Simulation summary

r²SCAN+rVV10 run on a free-standing (0001) film of 6 cation layers cut from wurtzite (P63mc) ZnO, 2×2 cell, with 2 × (F⁻ added on the positive face and H⁺ added on the negative face) per 36 Å² cell (remark: not checked against measurements) finished: layer-resolved ECoN, cation layer 1 from the positive (P+) polar surface = 4.3, layer-resolved ECoN, cation layer 2 from the positive (P+) polar surface = 4.0, layer-resolved ECoN, cation layer 3 from the positive (P+) polar surface = 4.0, layer-resolved ECoN, cation layer 4 from the positive (P+) polar surface = 4.0, layer-resolved ECoN, cation layer 5 from the positive (P+) polar surface = 4.0, layer-resolved ECoN, cation layer 6 from the positive (P+) polar surface = 3.8
transition-state theory on r²SCAN+rVV10 run on clean (100) surface of TiN, reaction [CH3O]* + Ru(PhEt)(Et-chd) → [CH3O]Ru(PhEt)* + Et-chd (Ru(PhEt)(Et-chd) = (1-ethyl-1,4-cyclohexadiene)(ethylbenzene)ruthenium) at a full inhibitor layer of trimethoxy(propyl)silane (bound by Si(nPr)(OMe)3 → SiC5H13O2* + CH3O*; 1.7 per nm²), less one molecule per cell,, 1.78 nm² periodic slab, gas held at 10 Pa (remark: not checked against measurements; a spectator ligand has slipped on or left its metal; from a constrained structure, not a true saddle; with estimated vibrations) finished: log₁₀ of the Arrhenius prefactor for the surface reaction starting from the adsorbed state, in s⁻¹, at 250 °C = 15.7, base-10 logarithm of the unimolecular rate constant from the adsorbed state in s⁻¹ at 250 °C = -13.5
HSE06 hybrid DFT run on cubic Y2O3, chlorine substituting for oxygen (ClO), ground-state structure at each charge state q (remark: not checked against measurements) finished: relaxation volume (charge state +1, electron reservoir at the VBM) = 11.9 Å³, V_rel (q = +1, EF = CBM) = 16.5 Å³, (dE_f/dε_∥)_min over orientations, (001) biaxial strain, tension positive, q = +1, EF = E_VBM = -137 meV/%, maximum dE_f/dε over defect orientations for biaxial tensile strain in the (001) plane, q = +1, EF at the VBM = -76 meV/%, strain sensitivity of the defect formation energy under [110] uniaxial tensile stress, signed minimum over orientations (q = +1, Fermi level at VBM) = -109 meV/%, formation energy change per unit tensile strain under [110] uniaxial stress, highest value over orientations, q = +1, EF at the valence band maximum = 9 meV/%
scalar-relativistic r²SCAN run on an isolated pair of neutral Hg and Pb atoms, lowest electronic state found, the interaction energy over the bare nuclei's repulsion (remark: not checked against measurements; lacks spin-orbit coupling, which matters here) finished: screening function at r = 2 Å = 0.000110, screening function at r = 2.2 Å = 3.88e-05, screening function at r = 2.4 Å = 4.93e-06, screening function at r = 2.6 Å = -9.85e-06, screening function at r = 2.8 Å = -1.5e-05
r²SCAN+rVV10 run on porous OSG (SiCOH) with CH3/Si = 2/3 (Si27C18O45H54 cell), reaction Si-O + HBr → Si-Br + H-O of one molecule with one Si-O bond, at the TS for cleavage of one typical Si–O bond (length 1.61 Å, Si–O–Si angle 143°, Si center bound to 4 O, departing O to 2 Si) (remark: the glass is a bond-switching model; the highest of 2 saddles) finished: imaginary normal-mode frequency with the remainder of the glass matrix immobilized = 337 cm^-1, d(Si–O) between the attacked and leaving atoms = 1.79 Å, Si–Br distance (attacked atom to the molecule's Br) = 2.63 Å, distance between the Br of the molecule and the transferred H = 3.37 Å, internuclear distance r from the migrating H to the leaving-group O = 0.97 Å
PBE0-D3(BJ)//ωB97X-D3(BJ) run on the gas-phase dissociative ionization e⁻ + SiH2(NEtMe) → SiH2⁺ + NEtMe + 2 e⁻ (remark: not checked against measurements) finished: thermochemical threshold at 0 K = 11.97 eV
HISS run on F on O's site in amorphous InGaZnO4 of low density (5.24 g/cm³), at an O site originally bonded to Ga at 1.82 Å, Ga at 1.89 Å, Zn at 2.03 Å (remark: a learned potential made the glass; not checked against measurements; one site in one model; includes a lasting rearrangement of the glass) finished: Ec − ε(+/-) = -0.31 eV
r²SCAN+rVV10 run on bare IrO2(110), etch step CH3Cl(g) → CH3 (on 1 Ir) + Cl (on 1 Ir) (CH3Cl breaking its C-Cl bond), 1.20 nm² cell (remark: not checked against measurements) finished: adsorption energy of the reactant in the initial state, negative when bound = -1.61 eV, E(product) − E(separated reactants) = -2.54 eV
r2SCAN meta-GGA run on Ti2N in P4_2/mnm, #136, one C atom captured by the N monovacancy, carbon with 6 Ti in its first coordination shell (remark: not checked against measurements; the lowest interstitial has a host atom off its site, which may take a high barrier to reach; in the undisturbed crystal it would dissolve less, bind to vacancies much more strongly and perhaps move faster) finished: binding energy Eb between the vacancy and the C interstitial (zero-point vibrations omitted, positive if binding is favourable) = 2.01 eV, interstitial C–vacancy binding energy including zero-point energy (positive = attractive) = 2.01 eV
r²SCAN+rVV10 run on slab model of the orthorhombic Pca21 Hf0.5Zr0.5O2 (111) surface (free-standing, 5 cation layers), Ps along c, interleaved Hf and Zr atomic layers, double-sided H2O adsorption, 1 per side per 45 Å² cell (remark: not checked against measurements; sensitive to the arrangement of H; the k-mesh can miss a band edge) finished: ionization potential of the positively poled surface = 5.54 eV, IP on the negative side of the polarization = 7.27 eV, E_vac − E_CBM at the positive polar face = 2.27 eV, electron affinity (EA) on the face with negative polarisation charge = 4.00 eV, calculated energy gap (counting any surface states) = 3.27 eV
HSE06 hybrid DFT run on Aurivillius-phase SrBi2Ta2O9 in Cmc2_1, #36, cadmium substituting for bismuth (CdBi) (remark: this charge state isn't settled) finished: distance between Cd and its nearest neighbor O in the +1 charge state = 2.19 Å, displacement of Cd from the lattice site in charge state +1 = 0.22 Å, distance between Cd and its nearest neighbor O in the -1 charge state = 2.25 Å, displacement of Cd from the lattice site in charge state -1 = 0.14 Å
r²SCAN molecular dynamics run on clean Pt(111) surface, one impact of a neutral 14.3 eV Xe atom, incident angle 45° (0° = normal), undeflected path 1.17 Å from one Pt and 1.94 Å from a second, both in the top layer, sample at 0 K, depths referenced to the topmost host atom, negative outward (remark: one trajectory, not a mean) finished: projectile–nearest-atom separation at 84.3 fs = 2.00 Å, projectile–nearest-atom separation at 92.6 fs = 2.07 Å, projectile–nearest-atom separation at 134.2 fs = 2.65 Å, projectile–nearest-atom separation at 173.5 fs = 3.10 Å, projectile–nearest-atom separation at 232 fs = 3.92 Å, projectile–nearest-atom separation at 271.1 fs = 4.67 Å
r²SCAN+rVV10 run on hydroxylated monoclinic HfO2(-111), with 2.3 terminal OH and 2.3 bridging OH per nm², C atom (bonded to 3 H and Ga; C-Ga 1.97 Å) of intact adsorbed GaMe3, coverage 0.76 per nm² finished: carbon–hydrogen bond length = 1.09 Å, height h above the top non-H atom of the adsorbate-free slab = 3.1 Å
DFT-LDA run on perovskite SrHfO3 with 6 Sr replaced by Ba in a supercell of 8 formula units, one quasi-random cell, stress-free, space group Pmma, pseudocubic axes a ≤ b ≤ c, single domain at 0 K and fixed strain (remark: not checked against measurements; its symmetry isn't settled) finished: b-axis large-signal dielectric constant κ for a ±1 MV/cm field swing = 41.3, field-induced polarization along b at 1 MV/cm = 3.57 μC/cm², Wst (1 MV/cm, E ∥ b) = 1.78 J/cm³
r²SCAN+rVV10 run on Er-doped monoclinic Hf0.5Zr0.5O2 (P21/c) with Er on 6.25% of cation sites and charge-compensating vacancies on 1.56% of O sites, Hf15Zr15Er2O63 SQS supercell, one configuration, matched to the polar phase's (111) plane at 0% biaxial strain, own lowest-energy orientation (remark: the monoclinic phase is strongly distorted) finished: effective coordination number of O = 3.2, mean bond length around O = 2.133 Å
r²SCAN with spin–orbit coupling + Boltzmann transport with a constant relaxation time run on YTe2 in P4/nmm, #129, crystal structure from r2SCAN (remark: the same calculation in r2SCAN missed its lab check on Hall coefficients for a constant mean free path; without dispersion, so weakly bound layers or chains may lie too far apart; may not be converged; so anisotropic that a polycrystal's value can lie far from the mean; numerically unsure, as it hardly conducts in one direction) finished: normal Hall coefficient at 295 K (low field along a, negative for n-type conduction) = -23.3 ×10⁻¹⁰ m³/C, initial slope dρ_H/dB of the ordinary Hall resistivity at 295 K for B ∥ c (negative if electron-like) = 0.619 ×10⁻¹⁰ m³/C, ordinary Hall effect (OHE) coefficient averaged over orientations at 295 K (weak field, negative for electrons) = -15.3 ×10⁻¹⁰ m³/C
RPBE//r²SCAN+rVV10 run on clean (110) surface of NiAl, aniline adsorbed, lateral cell area: 0.92 nm² (remark: not checked against measurements) finished: adsorption energy of the intact molecule, negative when bound = -0.01 eV
r²SCAN on HSE06 geometries run on sinoite (Si2N2O), nitrogen vacancy (VN), charge 0, spin 1/2, about C1 symmetry, nucleus: O with 2 Si at 1.62 to 1.63 Å, 1.62 Å from the atom with the most spin (remark: a lower, rearranged state exists; the state is in doubt) finished: electric quadrupole interaction constant eQV_zz/h of O-17 = -4.70 MHz, net unpaired spin inside the atomic Voronoi polyhedron = 0.064 electrons
r²SCAN on r²SCAN+rVV10 geometries run on bare RuAl(110), Ru atom (bonded to 7 C, and to 2 Al of the surface) of intact adsorbed tricarbonyl(1,3-cyclohexadiene)ruthenium, coverage 1.00 per nm² finished: initial-state Bader charge of Ru (no core hole) = 0.25 e, Q_Bader of Ru (final state, incl. core-hole charge) = -0.03 e, adsorbate Bader electron gain in the core-hole state (overstates charge transfer) = 0.91
HSE06-D3//r²SCAN+rVV10 run on HCHO adsorbed on the hydroxylated α-Al2O3 (0001) surface (15.3 bridging OH nm⁻²), molecular adsorption, coverage 0.73 nm⁻² (remark: not checked against measurements) finished: E_ads (negative for stable adsorption) = -0.46 eV
B2GP-PLYP-D3(BJ)//ωB97X-D3(BJ) run on gas-phase DEA reaction CBr2I + e⁻ → CBrI + Br⁻ (remark: not checked against measurements) finished: thermochemical threshold at 0 K = -0.78 eV
r²SCAN-D4//PBE0-D3(BJ) run on gas-phase reaction MoHF3 → MoF2 + HF (remark: not checked against measurements) finished: ΔrH(298 K) = 226.6 kJ mol⁻¹
r2SCAN meta-GGA run on BN in F-43m, #216, glide on (111) with slip vector 1/2[1-10], shuffle-set slip, 2×10²⁰ conduction electrons per cubic centimeter (remark: not checked against measurements) finished: unstable stacking fault energy γ_usf with relaxation only normal to the slip plane = 7384 mJ/m², fraction of the full slip at which the generalized stacking fault energy peaks, relaxed only along the normal = 0.5, theoretical shear strength from the maximum slope of the γ-surface slip path, with relaxation only perpendicular to the slip plane = 93.33 GPa
DFT-LDA run on 4-layer stack of MoSi2N4 in AbBcBbA BcCaCcB CaAbAaC AbBcBbA stacking, registry given bottom first, anions in caps (remark: not checked against measurements) finished: difference in mean electrostatic potential at the atomic sites (layer 2 minus layer 1, counted from the bottom) = 136.8 mV, difference in mean electrostatic potential at the atomic sites (layer 3 minus layer 2, counted from the bottom) = 136.4 mV, difference in mean electrostatic potential at the atomic sites (layer 4 minus layer 3, counted from the bottom) = 131.2 mV
rev-vdW-DF2 run on Rh(CH2CHCH2) adsorbed on O-precovered Rh(111) with 11.9 O atoms per nm², simulation cell of 1.01 nm² in the surface plane (remark: the layer rearranges into a higher form than its reference, and a lower one may exist) finished: net Bader charge of the adsorbate = 0.62 e, ΔΦ_ads = -1.29 eV, largest harmonic frequency of the adsorbed species = 3116 cm^-1
r²SCAN-D4//ωB97X-D3(BJ) run on gas-phase DEA reaction ZrF4(PH3) + e⁻ → ZrF3(PH3) + F⁻ (remark: not checked against measurements) finished: thermochemical threshold at 0 K = 3.36 eV
DFT-LDA run on Sc-substituted wurtzite GaN (25% of all cation sites) with neighboring c-plane cation layers filled one by one, zero stress, Ga36Sc12N48 supercell, lowest-energy unconstrained polarization switching path found for 48 formula units (remark: not checked against measurements) finished: ferroelectric switching energy barrier = 84.6 meV per formula unit
r²SCAN+rVV10 run on clean Si(001)-2×1 with one Sn atom at the nearest top-layer site of the same type, not bonded to the site, reaction AsH3(g) → AsH2* + H* (dissociative adsorption) at the two atoms of one dimer (bare Si and bare Si), 2.36 nm² slab cell finished: As-Si bond length of the newly formed bond in the product = 2.38 Å, H-Si bond length of the newly formed bond in the product = 1.49 Å
HSE06 hybrid DFT run on diamond cubic Si in Fd-3m, Fe on Si's site, charge +1, spin 3/2, about Cs symmetry, nucleus: Si with 4 Si at 2.36 to 2.37 Å, 5.98 Å from the atom with the most spin, mean of 2 alike (remark: not fully relaxed; may be spin-contaminated; not a gapped ground state in this method; sensitive to the k-mesh) finished: net unpaired spin inside the atomic Voronoi polyhedron = -0.019 electrons, local s-channel spin population (PAW-sphere projection) = -0.001 electrons, PAW-sphere p spin population of the atom = -0.008 electrons
transition-state theory on optB88-vdW//r²SCAN+rVV10 run on clean Cu(111) surface, 1,2-ethanedithiol adsorbed, 0.88 nm² periodic slab, gas held at 10 Pa (remark: not checked against measurements) finished: log10 of the equilibrium fractional coverage by the intact molecule at 250 °C, ignoring reactions = -4.4
r²SCAN-D4//PBE0-D3(BJ) run on the gas-phase reaction Zr(OiPr)4 + H2S → Zr(OiPr)3(SH) + iPrOH (remark: not checked against measurements) finished: ΔrH(298 K) = 33.3 kJ mol⁻¹
PBE0-D3(BJ)//ωB97X-D3(BJ) run on the gas-phase dissociative ionization e⁻ + ScCl2I → ScCl2 + I⁺ + 2 e⁻ (remark: not checked against measurements; includes a large, rough spin-orbit shift) finished: thermochemical threshold at 0 K = 14.13 eV